{"compound": "carbon", "space_group": "Fd-3m, cubic", "system": "Al_C, net spin 2 μB at charge +1 and 1 μB at charge 0", "method": "DD-r2SCAN", "remark": "such values missed their lab check", "vertical emission energy for radiative electron capture at charge state +1 [eV]": 5.18, "E_abs for electron photoemission to the conduction band from q = 0 (vertical) [eV]": 5.58, "vertical valence-band-to-defect transition energy, initial charge +1 [eV]": 0.40}
{"compound": "a-In-Ga-O (cation ratio In:Ga = 1:1)", "system": "Ga atom (bonded to 4 O; to 5 O without the defect; 2.48 Å from the defect) at an O vacancy holding one H (charge +1; as H on metal; the missing O was bonded to 1 In and 3 Ga; nearest metals Ga at 1.8 Å, In at 2.0 Å, Ga at 2.5 Å, Ga at 2.7 Å and Ga at 3.0 Å)", "method": "HSE06 on r2SCAN geometries", "remark": "such values missed their lab check; a learned potential made the glass", "⁷¹Ga QCC (C_Q) [MHz]": -14.2}
{"compound": "hydrolytic cleavage of the Ge-Ge bond of Ge(GeH3)2(OH)-GeH3 in liquid water (cluster model for Ge)", "system": "3 further explicit waters, in pure water, direct path with no adduct", "method": "PBE0-D3(BJ)/SMD//B3LYP-D4", "remark": "this method missed its lab check; no saddle was found, so a constrained structure stands in for it", "Gibbs free energy of the first transition state (Ge-O bond formation and Ge-Ge bond cleavage) relative to the separated reactants at 25 °C [kJ mol⁻¹]": 145.5}
{"compound": "a-In-Zn-O (cation ratio In:Zn = 1:1)", "system": "O atom (of those within 4 Å) whose 1s level changes most at an O vacancy (charge +2)", "method": "r2SCAN with half a core hole", "remark": "such values missed their lab check; a learned potential made the glass; some sites aren't minima in HSE06; some sites include a lasting rearrangement of the glass", "site-averaged O K-edge onset shift ΔE_onset (16 sites, relative to the same atom in the defect-free cell) [eV]": -0.25, "shift of the O K-edge absorption threshold with respect to the same atom in the absence of the defect, minimum across 16 sites [eV]": -0.95, "defect-induced shift of the O K-edge XAS onset for the same atom (highest of 16 sites) [eV]": 0.38, "1σ width of the distribution of O K-edge absorption onset shifts over 16 sites [eV]": 0.35, "site-averaged O K-edge onset shift ΔE_onset for O bonded to 2 In and 2 Zn (6 sites, relative to the same atom in the defect-free cell) [eV]": -0.25, "site-averaged O K-edge onset shift ΔE_onset for O bonded to 3 In and 1 Zn (4 sites, relative to the same atom in the defect-free cell) [eV]": -0.11}